- adsorbate-free Mo(110), C atom (bonded to H and 2 N, and to 2 Mo of the surface) of intact adsorbed 1,2,4-triazole, θ = 0.89 nm⁻²: PBEsol ΔSCF on r2SCAN+rVV10 geometries (remark: not checked against measurements) core-level C 1s binding-energy shift (relative to C bonded to H and 2 N in gaseous triazole, 1.32 and 1.34 Å from its heavy neighbours, after adding the adsorbate-free surface's work function) -2.07 eV
- α-cristobalite SiO2(101) slab with single (Q3) silanols at a coverage of 4.9 nm⁻², C atom (in C2H5F4W; bonded to 3 H and C) of the adsorbed product of the step O-WF5* + BEt3 → O-WEtF4* + BEt2F (earlier: WF6 binds at O-H and loses F as HF), θ = 0.61 nm⁻²: HSE06 ΔSCF on r2SCAN+rVV10 geometries (remark: not checked against measurements; the product may have lower forms) core-level C 1s binding-energy shift (relative to C bonded to 3 H and C in gaseous BEt3) -0.07 eV
- surface-hydroxylated (0001) α-Al2O3 (areal density of bridging OH = 15.3 nm⁻²), C atom (bonded to 2 H, and to O of the surface) of intact adsorbed CH2, θ = 0.73 nm⁻²: HSE06 ΔSCF on r2SCAN+rVV10 geometries (remark: not checked against measurements; at best metastable, as a reacted form is lower) C 1s BE shift from C with 4 bonded H neighbors in CH4 vapor -2.33 eV
- β-Si3N4(0001) (6.0 NH2/nm², 6.0 NH/nm²), C atom (bonded to 3 H and Al; one of 2 alike) of intact adsorbed AlMe2Cl, θ = 0.67 nm⁻²: PBEsol ΔSCF on r2SCAN+rVV10 geometries (remark: not checked against measurements) C 1s binding energy shift relative to C bonded to 3 H and Al in gas-phase AlMe2Cl -2.73 eV
- amorphous HfO2 with 6.7 OH per nm², C atom (bonded to 3 H and In; one of 3 alike) of intact adsorbed InMe3, coverage 0.84 per nm²: r2SCAN ΔSCF on r2SCAN+rVV10 geometries (remark: not checked against measurements; one small patch, and a learned potential made the glass) C 1s binding energy shift with respect to C bound to 3 H and one In in gaseous trimethylindium -2.08 eV, initial-state part of the C 1s shift (relative to C bonded to 3 H and In in gaseous InMe3) -0.95 eV, final-state (screening) part of the C 1s shift (relative to C bonded to 3 H and In in gaseous InMe3) -1.13 eV
- clean amorphous InGaZnO4 surface, C atom (in C2H6N; bonded to 3 H and N; one of 2 alike) of reacted ZrCp(NMe2)3 (split into C9H17N2Zr (on O and Zn) and C2H6N (on Ga)), θ = 0.86 nm⁻²: r2SCAN ΔSCF on r2SCAN+rVV10 geometries (remark: not checked against measurements; one small patch, and a learned potential made the glass; other products may be lower) C 1s CLS w.r.t. C coordinated to 3 H and 1 N in the free CpZr(NMe2)3 molecule 0.21 eV, initial-state part of the C 1s shift (relative to C bonded to 3 H and N in gaseous ZrCp(NMe2)3) 1.27 eV, final-state (screening) part of the C 1s shift (relative to C bonded to 3 H and N in gaseous ZrCp(NMe2)3) -1.06 eV
- Ru(0001), with a full layer of H in fcc hollows, C atom (in C6H12; bonded to H and 2 C, and to Ru of the surface; C-C 1.49 to 1.54 Å, C-surface Ru 2.17 Å) of reacted 3-hexyne (turned into C6H11 (with H from the slab, on H and Ru)), coverage 0.99 per nm²: RPBE ΔSCF on r2SCAN+rVV10 geometries (remark: not checked against measurements; other products may be lower) core-level C 1s binding-energy shift (relative to C bonded to 2 C in gaseous hexyne, after adding the adsorbate-free surface's work function) -1.24 eV
- bare TiN(100) surface, C atom (in C5H2F5O2; bonded to 2 C and O; one of 2 alike) of reacted hexafluoroacetylacetone (enol) (split into C5H2F5O2 (on Ti) and F (on Ti)), θ = 0.86 nm⁻²: RPBE ΔSCF on r2SCAN+rVV10 geometries (remark: not checked against measurements; other products may be lower) core-level C 1s binding-energy shift (relative to C bonded to O and 2 C in gaseous Hhfac, 1.31, 1.36 and 1.52 Å from its heavy neighbours, after adding the adsorbate-free surface's work function) -4.51 eV